First-principles data

compound, case, method, remark, NQCC C_Q for ¹⁷O [MHz]
amorphous InGaZnO4 of low density (4.75 g/cm³), "O atom (bonded to 1 In and 3 Zn; 3.31 Å from the defect) at interstitial H (charge -1; as H on metal; nearest metals Ga at 1.6 Å, In at 2.3 Å, Zn at 2.7 Å, Ga at 3.0 Å and Ga at 3.0 Å)", HSE06 on r2SCAN geometries, such values missed their lab check; a learned potential made the glass; usually not the lowest form at this charge; includes a lasting rearrangement of the glass, 3.05